First-principles data

When W on C's site in C (Fd-3m) (charge +1, spin 1/2, about D2d symmetry, nucleus: C with 4 C at 1.50 to 1.56 Å, 2.61 Å from the atom with the most spin, mean of 8 alike) is calculated with PBEsol on HSE06 geometries, the isotropic ¹³C hyperfine coupling a is 34.8 MHz, the axial ¹³C hyperfine coupling b (A∥ = a + 2b) is 2.44 MHz and the net spin on the atom (in its Voronoi cell) is 0.020 electrons.

We ran DFT-HSE06 on ruthenium on the silicon site (Ru_Si) in 3C-silicon carbide (3C polytype, charge +1, spin 1/2, about D2d symmetry, nucleus: C with 3 Si at 1.90 to 1.92 Å and 1 Ru at 1.96 Å, 1.96 Å from the atom with the most spin, mean of 4 alike) and found that its isotropic ¹³C hyperfine coupling a is -10.8 MHz, its axial ¹³C hyperfine coupling b (A∥ = a + 2b) is 3.91 MHz, its net spin on the atom (in its Voronoi cell) is 0.019 electrons, its net s spin on the atom (in its PAW sphere) is -0.001 electrons and its net p spin on the atom (in its PAW sphere) is 0.005 electrons.